Q: What does DFT-LDA give for Sn3ZrSe8 in P-3m1?
A: The bulk modulus is 42 GPa.

Q: What does SevenNet-0 (machine-learned potential) give for IrRhCo8 in P3m1?
A: The bulk modulus is 234 GPa.

Task: estimate the SevenNet-l3i5 (machine-learned potential) result for Mo2Hf5 in I4/mmm.
Answer: bulk modulus 123 GPa

Q: What does GGA-PBEsol give for SnGe6Si in Amm2?
A: The bulk modulus is 65 GPa.

Q: What does GGA-PBEsol give for zinc metagermanate in R32?
A: The bulk modulus is 199 GPa.

Task: estimate the MACE-MPA-0 (machine-learned potential) result for quaternary Heusler MnRhCoSn in F-43m.
Answer: bulk modulus 174 GPa

Q: What does SevenNet-0 (machine-learned potential) give for Ga7N6Sb in R3m?
A: The bulk modulus is 92 GPa.

Q: What does GGA-PBEsol give for MoNb5 in P-3m1?
A: The bulk modulus is 196 GPa.

Q: What does WC give for SrLiSb in P63/mmc?
A: The bulk modulus is 37 GPa.

Task: estimate the SevenNet-l3i5 (machine-learned potential) result for SnCu4Ag in F-43m.
Answer: bulk modulus 115 GPa

Task: estimate the r2SCAN meta-GGA result for Mg2SbAs3 in Cmc2_1.
Answer: bulk modulus 50 GPa

Q: What does DFT-LDA give for Ga3Se3S in R-3m?
A: The bulk modulus is 72 GPa.

Task: estimate the SevenNet-l3i5 (machine-learned potential) result for Hg2Cu4SiGeS8 in Amm2.
Answer: bulk modulus 69 GPa

Task: estimate the EAM (force field) result for PdPtCoCu in Pmmm.
Answer: bulk modulus 199 GPa

Q: What does MACE-MPA-0 (machine-learned potential) give for Fe7Ti6 in R-3m?
A: The bulk modulus is 138 GPa.

Q: What does PET-OMat-S (machine-learned potential) give for AgTa3 in Cmmm (pressure: 8 GPa)?
A: The bulk modulus is 198 GPa.

Q: What does HSE06 hybrid DFT give for VNi7 in P-6m2 (remark: doubtful: a missing or small moment may come from starting with too little spin, or none)?
A: The bulk modulus is 226 GPa.

Q: What does r2SCAN meta-GGA give for Ga2LaSi2 in P-3m1 (lattice fixed to that of LaAl2Si2)?
A: The bulk modulus is 74 GPa.

Task: estimate the GGA-PBEsol result for Ga2Mn3Si in Cmmm.
Answer: bulk modulus 166 GPa

Q: What does r2SCAN meta-GGA give for Pt4FeNi3 in P4/mmm?
A: The bulk modulus is 230 GPa.

Task: estimate the DFT-LDA result for CaI2 in Pnma.
Answer: bulk modulus 21 GPa

Task: estimate the MACE-MPA-0 (machine-learned potential) result for IrMnLaP2 in F222.
Answer: bulk modulus 84 GPa

Task: estimate the PET-OMAD-S (machine-learned potential) result for Mg4ZnS5 in R3m.
Answer: bulk modulus 59 GPa

Q: What does r2SCAN meta-GGA give for TaSn2 in P6222?
A: The bulk modulus is 128 GPa.